Calculations on Al3PdCa2 (10-10) (space group #194) (14.5 Å thick film) with DFT-r2SCAN yield a WF of 2.9 eV.
Calculations on Al3TaTi2 (010) (space group #65) (5.9 Å thick film) with optB88-vdW yield a WF of 4.2 eV.
Calculations on a thin film exposing the (001) face of BiMnSe2Br (around 13 angstroms thick, outermost bismuth swapped out for antimony) with DFT-PBEsol yield a max. atomic spin moment ms of 4.300 Bohr magnetons.
Calculations on the (001) surface of YbNiGa (space group Pnma) (7.3 Å film) with DFT-r2SCAN (remark: doubtful) yield a near-Fermi-level density of states (DOS, window half-width ≈ 0.2 eV) of 1.861 states/eV per atom.
Calculations on Ba2SrLu4O9 (space group R3) with MACE-MPA-0 (machine-learned potential) yield a Voigt–Reuss–Hill shear modulus of 56.49 GPa, an isotropic Young's modulus in the Voigt–Reuss–Hill (VRH) scheme of 145.2 GPa, a C11 of 204.2 GPa, a C12 of 85.05 GPa, a C13 of 54.71 GPa and a C33 of 218.0 GPa.
Calculations on a neutral rhodium-on-magnesium antisite (RhMg) in AlRh2Mg (space group #123) (32-atom supercell, referenced to the pure elements) with PET-OMAD-S (machine-learned potential) yield an energy of formation of 1.8 eV.
Calculations on a zinc dopant on a cobalt site (ZnCo) (site 1 of 7) in Ni3Pd4Co7 (space group #156) (Zn doping level: 14.3%) with DFT-HSE06 yield a near-Fermi-level density of states (DOS, window half-width ≈ 0.4 eV) of 0.313 states/eV per atom, a spin polarisation in the vicinity of the Fermi level of -22.93 %, a cell spin magnetic moment of 16.21 Bohr magnetons and a max. atomic spin moment ms of 2.340 Bohr magnetons.
Calculations on ScTeSe (010) (space group #63) (21.7 Å thick film) with DFT (LDA) (remark: doubtful: it includes the strain energy of another functional's geometry) yield a surface formation energy of 0.7 J/m².